Simulation summary

rev-vdW-DF2 run on trigonal HgSSi in P3m1, trigonal finished: theoretical direct band gap = 1.202 eV
GGA-PBEsol run on Pb2Be2S3Se in R3m finished: theoretical direct band gap = 1.805 eV
HSE run on BaHfAs2O8 in P-3m1 finished: theoretical direct band gap = 5.878 eV, harmonic average of the effective mass of holes over crystal directions = 1.874 m_0, median optical transition energy = 11.73 eV
DD-r2SCANH run on GeP2O6F2 in P-3, on the lattice of SnP2O6F2 finished: theoretical direct band gap = 9.860 eV